Computed values

1. ZrTiN2 [P4/mmm]: RPBE E_form -1.71 eV/atom
2. rock-salt YN [Fm-3m]: revTPSS (remark: doubtful: the gap is so narrow that the bands may be crossed or inverted) calculated E_gap 0.09 eV; vs observed: band gap = 1.5 eV
3. Mg3In2GeO8 [Cm]: GGA-PBEsol (remark: doubtful) hole effective mass (harmonic mean over directions) 4.259 m0
4. β-NiMn: rSCAN near-Fermi-level density of states (DOS, window half-width ≈ 0.2 eV) 0.538 states/eV per atom, mean Fermi velocity ⟨v_F⟩ 4.695 10⁵ m/s, spin polarization near the Fermi level -42.61 %, maximum spin magnetic moment on a single atom 3.829 μ_B
5. delta-Ni2Si, uniaxially strained by +3% along [100], zero transverse strain: PET-OMat-S (machine-learned potential) energy difference ΔE with respect to the unstrained lattice 5.964 meV atom⁻¹, uniaxial tensile stress (negative in compression) 5.522 GPa
6. KNi2Se2 [I4/mmm]: GGA-PBEsol softest optical mode frequency at q = 0 (negative if unstable) 50.80 1/cm
7. LaAg3Si2 [P6/mmm]: GGA-PBE (remark: without LO-TO splitting) top zone-centre optical mode 263 1/cm
8. InAlP2 [R3m], -1.2% uniaxial strain parallel to [11-20]: HSE03 calculated E_gap 1.65 eV; vs observed: Al0.5In0.5P (alloy, F-43m): smallest direct gap = 2.61 eV (film, 6e+17 carriers per cm³, p-type cladding layer in laser structure, photoreflectance)
9. BiScO3 [I4/mcm]: r2SCAN meta-GGA E_form -2.40 eV/atom
10. Zr2GeSiS2 [P-4m2], -0.8% (001) biaxial strain: GGA-PBEsol atomic volume 16.7 A^3/atom
11. Pb2GeSi5 [Cm]: MACE-MPA-0 (machine-learned potential) softest optical mode frequency at q = 0 (negative if unstable) 43.33 1/cm
12. Hg3SSeTe [Imm2]: DFT-LDA E_form -0.22 eV/atom